First-principles data

CsNbO3 [R3m] / LDA (remark: doubtful: the cell is unstable against strain in DFT) / bulk modulus B0: 110 GPa
FeMn₂Ta₃ [P4/mmm] / r2SCAN / bulk modulus B0: 241 GPa
NbTi₂Ge₃ [P-6m2] / MACE-MPA-0 (machine-learned potential) / bulk modulus B0: 135 GPa
HgZn₂PbSe₂Te₂ [Cm] / LDA / bulk modulus B0: 34 GPa
InTa₃ [P4/mmm] / rev-vdW-DF2 / bulk modulus B0: 158 GPa
HfHgLaSb₃ [P2₁/m] / MACE-MPA-0 (machine-learned potential) / bulk modulus B0: 53 GPa
V5Mo3 [P4/mmm] / MACE-MPA-0 (machine-learned potential) / bulk modulus B0: 238 GPa
CdBa₂H₆ [P-3m1] / SevenNet-0 (machine-learned potential) / bulk modulus B0: 39 GPa
Ti₂HfGeC₄ [P3m1] / PBEsol / bulk modulus B0: 164 GPa
HgNaSbSe₄ [I-4] / HSE06 / bulk modulus B0: 15 GPa
SnCdAsSb [R3m] / PET-OMat-S (machine-learned potential) / bulk modulus B0: 37 GPa
Ga₃InN₂As₂ [P3m1] / PET-OMat-S (machine-learned potential) / bulk modulus B0: 73 GPa